{"formula": "TiGe", "sg": "P6_3/mmc, No. 194", "case": "started as P63/mmc", "xc": "DFT (LDA)", "density of electronic states g(E) within roughly 0.2 eV on either side of the Fermi level [states/eV per atom]": 0.251, "mean Fermi velocity ⟨vF⟩ [10⁵ m/s]": 3.363}
{"formula": "La2ScO2", "sg": "I4/mmm, No. 139", "xc": "r2SCAN+rVV10", "computed E_gap [eV]": 0.00}
{"formula": "ordered MgHf0.5Ti0.5O3", "sg": "Pmm2, No. 25", "xc": "DFT-PBE", "formation energy from the elements [eV/atom]": -2.82}
{"formula": "Pd5InAs", "sg": "P4/mmm, No. 123", "xc": "LAK", "density of electronic states g(E) within roughly 0.2 eV on either side of the Fermi level [states/eV per atom]": 0.158}
{"formula": "ordered Ba0.5Ca0.5NbO3", "sg": "P4/mmm, No. 123", "case": "-3% biaxial strain in the (001) plane", "xc": "revPBE", "remark": "doubtful", "density of electronic states g(E) within roughly 0.2 eV on either side of the Fermi level [states/eV per atom]": 0.250}
{"formula": "YAlTaNbO8", "sg": "P2, No. 3", "xc": "DFT-r2SCAN", "calculated density [g/cc]": 6.239, "⟨dNN⟩ [Å]": 1.929, "unit cell dimension a [Å]": 4.802, "b-axis length [Å]": 5.659, "lattice parameter c [Å]": 5.072, "interaxial angle β in the conventional cell [°]": 91.16}
{"formula": "SrAl2Si2", "sg": "P-3m1, No. 164", "xc": "DFT-PBEsol", "formation energy from the elements [eV/atom]": -0.30}
{"formula": "CuInSe2", "sg": "P-4m2", "case": "at 2 GPa", "xc": "DFT (LDA)", "B0 [GPa]": 78, "experiment": "CuInSe2 (chalcopyrite, I-42d) at ambient pressure: bulk modulus 53.6 GPa"}
{"formula": "CaInNH2", "sg": "P-6m2, No. 187", "case": "at 2 GPa", "xc": "PBE0", "computed minimum direct band gap [eV]": 2.256}
{"formula": "Au3Na5O4", "sg": "I4/mmm, No. 139", "xc": "MACE-MPA-0 (machine-learned potential)", "elastic stiffness constant C44 [GPa]": 20.91, "Voigt-Reuss-Hill Poisson ratio ν_VRH": 0.257, "longitudinal wave velocity of the polycrystalline aggregate [km s⁻¹]": 3.818, "aggregate shear-wave velocity VS [km s⁻¹]": 2.184, "θD from the mean sound velocity [K]": 283.3}
{"formula": "PbGe", "sg": "P63mc", "xc": "DFT-r2SCAN", "B0 [GPa]": 43}
{"formula": "ordered Ta0.5Nb0.5Mo", "sg": "P2/m, No. 10", "xc": "DFT-PBEsol", "aggregate shear-wave velocity VS [km s⁻¹]": 2.604, "θD from the mean sound velocity [K]": 343.5}